HSE06 hybrid DFT run on alpha-Al2O3 (space group No. 167), interstitial C atom, in its lowest form at each charge (remark: a doubtful state; not checked against measurements) finished: lowest eigenvalue of the elastic dipole tensor in charge state -2, with the Fermi level at the VBM (positive for lattice expansion) = 3.4 eV, middle principal elastic dipole moment at charge -2, Fermi level at VBM (sign convention: positive expands the crystal) = 33.1 eV, elastic dipole tensor, max. principal value (q = -2, EF at VBM, > 0 for expansion) = 38.2 eV